Computed values

According to r²SCAN, Ba2SrF8 [No. 12] has a pressure coefficient of the band gap dE_g/dP of -27.6 meV/GPa, a calculated band gap volume deformation potential of 1.53 eV, a calculated aV (lowest direct gap) of 1.52 eV, a d ln M/d ln V of 0.03 and an inverse volume compressibility of 55.6 GPa.
According to r²SCAN, LaMnCuSi2 [No. 119] has an average volume of lanthanum atoms by Bader partitioning of 21.0 Å³, an average volume of manganese atoms by Bader partitioning of 13.6 Å³, an average volume of copper atoms by Bader partitioning of 14.9 Å³ and an average volume of silicon atoms by Bader partitioning of 19.9 Å³.
According to r2SCAN+U, CoO2 (cobalt dioxide) [No. 62] has an electron band mass of 2.80 m0.
At the r²SCAN level, LuNi4B [P6/mmm] shows a R(450 nm) of 60 %, a R(550 nm) of 61 %, a R(633 nm) of 62 % and a R(650 nm) of 62 %.